Simulation summary

compound	system	theory	remark	mean bond length of N bound to 5 cations (at the surface) [Å]	mean Bader charge of N bound to 5 cations (at the surface) [e]
unsupported AlN(100) film (NaCl structure, Fm-3m, 12 cation layers)	bare	r2SCAN+rVV10	not checked against measurements	2.02	-2.43